1. NiAs-type MgTe, substitutional Sb on the Te site: the study of a defect (r2SCAN+rVV10, along one configuration coordinate) total Huang-Rhys (HR) factor of the defect centre 15.4, acceptor emission bandwidth at RT 0.35 eV
2. InMg2N [P6_3/mmc]: DFT (r2SCAN) modulus of rigidity 24 GPa, E-modulus 65 GPa
3. Ir7GaSr24O48 [P-1]: DFT (r2SCAN) (remark: the magnetic order is undecided) net magnetic moment μ 0.09 Bohr magnetons per atom
4. Ga3La5O [P4/ncc], no spin: DFT (r2SCAN) E_f -1.16 eV per atom
5. AuCsSiS3 [C2/m]: r2SCAN+rVV10 K0 16 GPa
6. Cu5Pd5Sm2 [Pmmm]: DFT (r2SCAN) E_f -0.50 eV per atom
7. Mo3Ti3B4 [Amm2]: DFT (r2SCAN) K0 254 GPa
8. SnTi11La24O60 [Pm]: DFT (r2SCAN) average volume per atom 15.6 Å³ per atom
9. SrSnO2 [Pmmn], (001) surface: the study of adsorption in HSE06 (starting from r2SCAN+rVV10's structures) ΔE_ads(CO) at the HSE06 level -0.08 eV
10. Ba2ZrS4 [I4/mmm]: r2SCAN+rVV10 modulus of rigidity 32 GPa, E-modulus 82 GPa
11. Al2Te3 [Pmmn]: G0W0 with spin-orbit coupling theoretical band gap 1.73 eV [observed: Al2Te3 (phase not stated): band gap 2.4 eV]
12. Ta2Ca3O8 [I4_1/a]: hybrid DFT (HSE06) theoretical band gap 5.89 eV
13. TlLa2N [Cmcm]: DFT (r2SCAN) E_f -1.02 eV per atom
14. CaThBr6 [Pmma]: r2SCAN+rVV10 E_f -2.06 eV per atom
15. Ti8ZnPb7O24 [Pm]: B3LYP theoretical band gap 3.77 eV
16. CuBaSiTe3 [Pc]: an optimally tuned hybrid with spin-orbit coupling theoretical band gap 2.44 eV [observed: CuBaSiTe3 (monoclinic): band gap 1.65 eV]
17. NbBiO4 [I4_1/a], (001)-oriented surface: band alignment in G0W0 (on r2SCAN's bands) G₀W₀ ionisation potential (IP) 8.15 eV, EA (G0W0) 3.88 eV
18. La2Hf2O7 [P21/c]: DFT (r2SCAN) elongation of the crystal's equilibrium form 1.01, particle flatness (Wulff model) 1.155, dominant facet family's share of the equilibrium crystal shape (ECS) area 32 %, weighted surface energy γ̄ (Wulff shape) 0.90 J m⁻², ΔEf (5 nm particle) -3.558 eV per atom, equilibrium morphology sphericity 0.92
19. W3Ca2O8 [Cm]: r2SCAN+U net magnetic moment μ 0.00 Bohr magnetons per atom
20. AgCaP [P6_3/mmc], (10-12)-oriented surface: DFT (r2SCAN) ionization potential 3.41 eV
21. TaSbO4 [P-1]: DFT (r2SCAN) net magnetic moment μ 0.00 Bohr magnetons per atom
22. NbZr3C4 [R-3m], (01-18)-oriented surface: DFT-PBEsol E_surf 1.68 J m⁻²
23. RuHf16Zn15O48 [P1]: hybrid DFT (HSE06) theoretical band gap 3.42 eV
24. Ag2C6H3O4SBr·H2O [P21/c]: hybrid DFT (HSE06) theoretical band gap 3.54 eV
25. Nb7B4C4 [Immm]: r2SCAN, harmonic lowest optical phonon frequency ω_opt(Γ) in r2SCAN (< 0 if imaginary) 90 1/cm, ω_max(Γ) (r2SCAN, no LO-TO splitting) 737 1/cm, lowest wavenumber of the cell-doubling phonons calculated with r2SCAN (negative if imaginary) 49 1/cm, r2SCAN imaginary soft-mode frequency (most negative value, 0 if none) 0 1/cm, r²SCAN maximum phonon frequency ω_max 738 1/cm, first moment of the normalized r2SCAN phonon density of states 415 1/cm
26. SnCaBa [Pnma]: hybrid DFT (HSE06) theoretical min. direct gap 0.67 eV
27. ordered W0.8Mo0.2 [I4/m]: DFT (r2SCAN) modulus of rigidity 153 GPa, E-modulus 395 GPa
28. NiTiSm [P4/nmm]: DFT (r2SCAN) K0 92 GPa
29. tetragonal Pb2CsCl5 [I4/mcm], (100)-oriented surface: r2SCAN+rVV10 E_surf 0.31 J m⁻²
30. Bi2SbTe [R-3m], neutral Te vacancy: r2SCAN+rVV10 vacancy-induced change in total magnetic moment 0.00 μB
31. In2HgSe3 [C2/m]: DD-r2SCANH with spin-orbit coupling difference between the lowest direct and fundamental band gaps (E_dir − Eg) in DD-r2SCANH 0.09 eV
32. Ag2Al2Se3S [C2]: r2SCAN+rVV10 E_f -0.76 eV per atom